DFT results

LaRhC₂ (Amm2) by rev-vdW-DF2 → N(E) within ~0.4 eV of E_F 0.212 states/eV per atom
D022 VNi3 (I4/mmm) by N12 → N(E) within ~0.4 eV of E_F 0.839 states/eV per atom
V₂Co₃Al (P4/mmm) by hybrid DFT (HSE06) → N(E) within ~0.4 eV of E_F 0.328 states/eV per atom, spin polarization near E_F 40.73 %, maximum spin magnetic moment on a single atom 1.853 μB
TaSn3S5Se3 (Pm) by r2SCAN+rVV10 → N(E) within ~0.4 eV of E_F 0.159 states/eV per atom, VRH shear modulus G 20.76 GPa, aggregate Young's modulus Y (VRH) 51.52 GPa, ν (Hill average) 0.241
VPd (P4/nmm) by DFT (r2SCAN) → N(E) within ~0.4 eV of E_F 0.956 states/eV per atom, maximum phonon frequency at Γ (simulation cell) 267.7 cm-1
BaCaNi₂Si₂ (P4mm) by BLYP → N(E) within ~0.4 eV of E_F 0.713 states/eV per atom
TaMo₃Se₇Te (P3m1) by BEEF-vdW → N(E) within ~0.4 eV of E_F 0.299 states/eV per atom
Cd₆STe₅ (C2/m) by hybrid DFT (HSE06) → N(E) within ~0.4 eV of E_F 0.261 states/eV per atom